Calculated properties

TaNbIn (I4mm), neutral vacancy on the Ta sublattice (V_Ta), 27-atom host supercell, chemical potentials taken from the elemental phases by r²SCAN → E_f 1.94 eV
Nb2Mn2FeAl (Cmcm) by r²SCAN → ρ 7.467 g cm⁻³, average nearest-neighbor distance 2.552 angstrom, a-axis length 4.947 angstrom, lattice constant b 8.439 angstrom, cell length c 8.065 angstrom, average distance between Mn and its 12 nearest neighbours 2.672 angstrom